Simulation summary

NaBeSiF7 [R3]
functional: r²SCAN
crystallographic density Dx: 1.65 g cm⁻³
E_coh: 4.81 eV/atom

Ca2YRuO6 [P1]
functional: r²SCAN
formation energy: -2.73 eV/atom

TaMoB2 [Amm2]
functional: r²SCAN
magnetic moment: 0.00 Bohr magnetons per atom

KTcF6 [R-3]
functional: r²SCAN+rVV10
crystallographic density Dx: 3.74 g cm⁻³
formation energy with respect to competing phases: -43 meV per atom
E_coh: 4.24 eV/atom

calcium diazenide [I4/mmm]
functional: r²SCAN
formation energy: -0.65 eV/atom

LiSbSe2 [P-3m1]
functional: HSEsol
calculated direct band gap: 1.15 eV
bandgap calculated with spin–orbit coupling (SOC): 0.89 eV
crystallographic density Dx: 5.30 g cm⁻³
formation energy with respect to competing phases: 44 meV per atom

Na5InO4 [Pmmn]
functional: r²SCAN
shear modulus: 24.2 GPa
E: 63 GPa

Ca3InN3 [P6_3/m]
functional: r²SCAN
magnetic moment: 0.00 Bohr magnetons per atom

CsNbF6 [F-43m]
functional: HSE
calculated direct band gap: 7.93 eV
crystallographic density Dx: 2.67 g cm⁻³
formation energy with respect to competing phases: 37 meV per atom

Mg2Ni6B [P4/mmm]
functional: r²SCAN
magnetic moment: 0.08 Bohr magnetons per atom

Rb2KMnF6 [I4/mmm]
functional: r²SCAN+U
largest local moment: 3.30 μB
magnetization: 0.27 T
energy of the lowest non-ferromagnetic order relative to the ferromagnetic state: 0.0 meV per magnetic atom

Eu2Ta2O7Cl2 [C2/m]
functional: r²SCAN
remark: the magnetic order is undecided
magnetic moment: 0.92 Bohr magnetons per atom